Computed values

HSE06 ΔSCF on r²SCAN geometries predicts that an O atom (neighbours Ga at 1.83 Å (which has 4 O), Ga at 2.01 Å (6 O), In at 2.11 Å (5 O)) in amorphous indium gallium oxide with an atomic In:Ga ratio of 1:1 (non-defective cell, melt-quench realization 5) (remark: not checked against measurements; a learned potential made the glass) has an O 1s core-level binding energy shift relative to the O average in the defect-free film of -0.21 eV. r²SCAN ΔSCF gives an O atom (neighbours Ga at 1.83 Å (which has 4 O), Ga at 1.89 Å (4 O), Zn at 2.18 Å (5 O), In at 2.50 Å (6 O); 3.86 Å from the defect) at an O vacancy (charge +2; the missing O was bonded to 3 Ga; nearest metals Ga at 1.9 Å, Ga at 2.1 Å, Ga at 2.4 Å, Ga at 3.3 Å and Ga at 3.3 Å) in amorphous mixed oxide of indium, gallium and zinc in the atomic proportions 1:3:2 (remark: not checked against measurements; a learned potential made the glass; includes a lasting rearrangement of the glass; without the cell's charged background, about 0.2 eV higher per unit of positive charge) an O 1s core-level binding energy shift relative to the O average in the defect-free film of 0.76 eV. r²SCAN ΔSCF gives an O atom (neighbours Ga at 1.83 Å (which has 4 O), Zn at 1.90 Å (4 O), In at 2.18 Å (3 O); 2.27 Å from the defect) at an O vacancy holding one H (charge -1; as H on metal; the missing O was bonded to 1 In and 2 Ga; nearest metals Ga at 1.9 Å, Ga at 2.0 Å, In at 2.3 Å, In at 3.0 Å and Zn at 3.5 Å) in amorphous In-Ga-Zn oxide (In:Ga:Zn = 2:1:1) (remark: not checked against measurements; a learned potential made the glass; it may ionize in a larger cell; metals trap two of the electrons, and in HSE06 such forms are almost never as stable as charge +1; without the cell's charged background, about 0.2 eV higher per unit of positive charge) an O 1s core-level binding energy shift relative to the O average in the defect-free film of -0.21 eV. LAK ΔSCF on r²SCAN geometries predicts that an O atom (neighbours Ga at 1.84 Å (which has 4 O), Zn at 1.97 Å (4 O), In at 2.08 Å (3 O); 2.93 Å from the defect) at an O vacancy with one H 3.5 Å away (charge -1; as H on metal; the missing O was bonded to 1 In and 3 Zn; the metals nearest to the vacant site are In at 1.6 Å, In at 1.8 Å, Zn at 2.0 Å, Zn at 3.6 Å and In at 3.9 Å) in a-InGaZnO4 cooled at a rate of 270 × 10¹² K/s (remark: not checked against measurements; a learned potential made the glass; metals trap two of the electrons, and in HSE06 such forms are almost never as stable as charge +1; includes a lasting rearrangement of the glass; without the cell's charged background, about 0.2 eV higher per unit of positive charge) has an O 1s core-level binding energy shift relative to the O average in the defect-free film of 0.66 eV. r²SCAN ΔSCF on r²SCAN+rVV10 geometries predicts that an O atom (in C5H7O2; bonded to C, and to 2 W of the surface) of the adsorbed product of the step Cu(acac)2 → Cu(acac)* + acac* on bare W(110) (coverage 0.88 per nm²) (remark: not checked against measurements; the product may have lower forms) has an O 1s BE shift from O with 2 bonded H neighbors in H2O vapor (WF of the adsorbate-free surface added) of -3.35 eV, an initial-state O 1s binding energy shift (vs. O bound to 2 H in gaseous H2O, work function of the adsorbate-free surface added) of 2.03 eV and a final-state (FS) term of the O 1s CLS (ref. O bound to 2 H in H2O gas, adsorbate-free surface WF added) of -5.38 eV. HSE06 ΔSCF on r²SCAN geometries gives an O atom (neighbours Zn at 1.90 Å (which has 4 O), Zn at 2.02 Å (4 O), Zn at 2.04 Å (4 O), In at 2.07 Å (5 O); 2.38 Å from the defect) at an O vacancy (charge +2; the missing O was bonded to 2 In and 2 Zn; nearest metals Zn at 2.3 Å, Zn at 2.4 Å, In at 2.5 Å, In at 2.6 Å and Zn at 2.9 Å) in amorphous indium zinc oxide with an atomic In:Zn ratio of 1:3 (remark: not checked against measurements; a learned potential made the glass; without the cell's charged background, about 0.2 eV higher per unit of positive charge) an O 1s core-level binding energy shift relative to the O average in the defect-free film of 0.61 eV. LAK ΔSCF on r²SCAN geometries gives an O atom (neighbours Ga at 1.81 Å (which has 4 O), Ga at 1.92 Å (4 O), Zn at 2.05 Å (3 O); 2.45 Å from the defect) at interstitial H (charge -1; as H on metal; nearest metals Zn at 1.6 Å, Ga at 1.9 Å, Ga at 2.9 Å, Ga at 2.9 Å and Ga at 3.0 Å) in amorphous Ga-Zn oxide (Ga:Zn = 2:1) (remark: not checked against measurements; a learned potential made the glass; usually not the lowest form at this charge; without the cell's charged background, about 0.2 eV higher per unit of positive charge) an O 1s core-level binding energy shift relative to the O average in the defect-free film of -0.84 eV. PBEsol ΔSCF on HSE06 geometries gives an O atom (bonded to 1 H at 0.96 Å and 1 Si at 1.61 Å with an angle of 115°; 3.1 Å from the defect's centre; 4.5 Å into the amorphous SiO2 from the interface) at a Si dangling bond (backed by two O and one Si) with added F (charge 0; 1.6 Å into the amorphous SiO2 from the interface) in a stack of SiO2-covered Si(111) (remark: atoms' shifts narrowly missed their lab check; one small model of the interface) an O 1s chemical shift relative to the same atom in the absence of the defect of -0.47 eV, a ΔEB^initial(O 1s) vs. the same atom without the defect of -0.39 eV and a final-state component of the O 1s CLS vs. the same atom in the defect-free cell of -0.08 eV.